formula & symmetry & system & method & remark & result \\
\hline
TaVO5 & P21/m & +1.2% biaxial strain in the (001) plane & PBE+D3(BJ) & doubtful & effective mass of electrons 1.76 m_0 \\
rhombohedral Th₂Co₁₇ & No. 166 & +1.5% uniaxial strain along [11-20] & PBEsol & - & mean strain normal to the load axis -0.456 % \\
CdMg3O4 & - & sheet & PBEsol & - & mean NN distance 1.992 Å; height difference Δz between the highest and lowest atoms 1.101 Å; a-axis length 4.061 Å; b lattice parameter 7.777 Å; ⟨d⟩ from the Mg site to its 4 NNs 2.023 Å \\
hexagonal TaMoCo₆ & No. 187 & -1.5% biaxial strain in the (0001) plane & r2SCAN & - & atomic volume 11.2 Å3/atom \\